DFT results

PBEsol gives Na2BaNBr in P4/mmm a density of states within about 0.2 eV of the Fermi energy of 0.325 states/eV per atom, a G_Hill of 21.07 GPa, a polycrystalline Young's modulus (Hill) of 51.31 GPa, a single-crystal elastic constant C11 of 58.77 GPa, a single-crystal elastic constant C12 of 19.03 GPa and a single-crystal elastic constant C13 of 11.50 GPa.

WC gives SnTiBa2O6 in #38 an electron band mass of 0.41 mₑ.

PW91 gives a sheet of GaSBr (on the lattice of CrSBr) an EA of 4.91 eV.

PBEsol gives a sheet of SnGeSe2 (+1.6% uniaxial strain in its plane, at right angles to a shortest lattice vector) a lowest Γ-point phonon frequency excluding acoustic modes (imaginary reported as negative) of 59.19 1/cm.